Calculated properties

| Crystal | Symmetry | Method | Enthalpy of mixing ΔH_mix from the R3m end members KHS and CsHS [meV per atom] |
|---|---|---|---|
| CsKH2S2 | Pm | r²SCAN+SOC | 26.73 |